Calculated properties

At the DD-RSH-CAM level, K2AgBr7 [#139] shows a calculated lowest direct bandgap of 1.390 eV.
According to DFT (PBEsol), ScInAl2O6 [#164] has an elastic stiffness c13 of 143.9 GPa, an elastic stiffness c33 of 314.8 GPa, an elastic stiffness c44 of 124.4 GPa, a Poisson's ratio (Hill) of 0.292, an aggregate compressional wave velocity VP of 8.275 km/s and a transverse sound velocity vt of the polycrystalline aggregate of 4.483 km/s.
At the WC level, MgScAlTe4 [#82] shows a calculated lowest direct bandgap of 1.616 eV.
At the DFT (PBEsol) level, VCu7 [#225] shows a formation enthalpy of 0.2 eV/atom.